Calculated properties

Compound	Symmetry	System	Functional	Static dielectric constant	lab value
LaAlF6	Fm-3m	-	DFT-PBEsol	5.8	-
SiO2	Cc	+0.8% biaxial strain in the (010) plane	DFT-r2SCAN	3.8	unstrained SiO2 (amorphous, fused silica): static permittivity = 3.78